crystal	symmetry	system	method	remark	result
tetragonal AlPb4Ca5	P4/mmm, tetragonal	-	M06-SX	-	calculated band gap 0.00 eV
Bi2SO5	P1	at 7.5 GPa	hybrid DFT (HSE06)	-	calculated smallest direct gap 4.175 eV; hole mass (harmonic mean over directions) 1.278 m_e
orthorhombic Ni3CuIr4	Fmm2, orthorhombic	-	TM	-	density of states within about 0.4 eV of the Fermi level 1.291 states/eV per atom
rhombohedral Al3Ga4As7	R3, rhombohedral	-	PET-MAD-S 1.6 (machine-learned potential)	-	volume 22.9 Å³ per atom
rhombohedral ZnGeH6	R-3, rhombohedral	-	r2SCAN+D3(BJ)	-	calculated band gap 0.00 eV
tetragonal TaBa2GeO6	P4/mmm, tetragonal	in the Ba2TaSnO6 lattice	DFT-PBEsol	-	density of states within about 0.2 eV of the Fermi level 0.081 states/eV per atom; shear modulus (Hill average) 74.20 GPa; Young's modulus (Hill average) 179.8 GPa; elastic constant C11 227.8 GPa; elastic constant C12 66.75 GPa; elastic constant C13 57.38 GPa
Sr2PbS3	Immm	-	DD-r2SCANH	-	calculated band gap 3.42 eV
monoclinic Zn6S2Se3Te	Pm, monoclinic	-	DFT (r2SCAN)	-	mean distance from the Zn site to its 4 nearest neighbours 2.449 Å
Tl6OSe2	P-3m1	-	r2SCAN0	-	calculated smallest direct gap 1.932 eV
SnPSe	Immm	-	DFT-PBEsol	-	density 5.247 g/cm³; mean distance to the nearest neighbour 2.473 Å; lattice constant a 3.983 Å; lattice constant b 5.464 Å; lattice constant c 13.30 Å; mean distance from the Sn site to its 9 nearest neighbours 3.122 Å
rhombohedral Ni3IrTi4	R-3m, rhombohedral	-	MACE-MPA-0 (machine-learned potential)	-	energy of formation -0.51 eV per atom
tetragonal Ga2Ir2La	I4/mmm, tetragonal	-	SevenNet-l3i5 (machine-learned potential)	without LO-TO splitting	top optical phonon 222 cm⁻¹
spinel Ni3S4	-	under 12 GPa	DFT (r2SCAN)	-	calculated band gap 0.00 eV
orthorhombic ScYO3	Pnma, orthorhombic	uniaxial [001] strain of -2%	DFT-PBEsol	-	median energy of the optical transitions 8.202 eV; energy relative to the unstrained cell 3.439 meV/atom; uniaxial stress, positive in tension -4.263 GPa
triclinic Cd2ZnMg3S4Se2	P1, triclinic	-	DFT-PBEsol	-	mean electron mass 0.19 electron masses
rhombohedral ordered CoGa0.75Al0.25	R-3m, rhombohedral	-	MVS	-	density of states within about 0.2 eV of the Fermi level 0.605 states/eV per atom